We ran DFT-r2SCAN on rhombohedral ordered In0.8Ga0.2P0.6As0.4 (No. 160) (-1.5% [11-20] uniaxial strain) (remark: without LO-TO splitting) and found that its highest zone-center phonon frequency is 337 cm⁻¹.
We ran DFT-r2SCAN on Sc2GeTe (P63/mmc) and found that its lattice constant a is 4.019 Å, its lattice constant c is 13.38 Å, its density is 5.146 g/cm³, its mean distance to the nearest neighbour is 2.800 Å, its shortest distance from Sc to its first shell of neighbours is 2.733 Å and its longest distance from Sc to its first shell of neighbours is 3.001 Å.